Calculated properties

Zn2Cd2SSeTe2 (Pm) was studied in GGA-PBEsol, where its average bond length from Cd to its 4 closest atoms equals 2.687 Å and its average bond length from Zn to its 4 closest atoms equals 2.530 Å.